Within r2SCAN meta-GGA, CaTi2O2(PO4)2 (Fdd2) is found to have an electron density of states mass of 3.0 m_e, an effective density of conduction states at 300 K of 1.3e+20 per cm³, a distance to the next conduction band of 0.09 eV, a hole mass of 1.7 m_e, a hole density of states mass of 1.8 m_e and an effective density of valence states at 300 K of 6e+19 per cm³.